First-principles data

formula & space group & functional & result \\
\hline
LiMnCl3 & R-3 & r2SCAN+U & m_h (∥ ab) 3.6 m₀ \\
orthorhombic Li5GaO4 & Pmmn, #59 & r2SCAN meta-GGA & hole effective mass along [100] 1.0 m₀; c-axis hole effective mass 4.1 m₀; hole eff. mass (b direction) 8.2 m₀ \\
RuSeS & Fdd2 & r2SCAN meta-GGA & hole effective mass along [100] 0.60 m₀; hole eff. mass (b direction) 1.5 m₀; c-axis hole effective mass 1.8 m₀ \\
monoclinic MgMnGe2O6 & P21/c, #14 & r2SCAN+U & hole eff. mass (b direction) 2.5 m₀; effective mass of holes at 17° to the bc-plane normal 5.2 m₀ \\
trigonal RbCr(SO4)2 & P-3, #147 & r2SCAN+U & m_h (∥ ab) 11 m₀; c-axis hole effective mass 24 m₀ \\
monoclinic K3Pr2SmSe6 & C2/m, #12 & r2SCAN+rVV10 & hole eff. mass (b direction) 0.55 m₀; hole effective mass along [100] 0.55 m₀; m_h* (⊥ ab plane) 2.6 m₀ \\
orthorhombic Pb6O4(BO3)(NO3) & Pmmn, #59 & r2SCAN+rVV10 & hole eff. mass (b direction) 1.5 m₀; c-axis hole effective mass 7.3 m₀; hole effective mass along [100] 12 m₀ \\
triclinic FeB12H12 & P-1, #2 & r2SCAN+rVV10 & hole eff. mass (b direction) 4.6 m₀ \\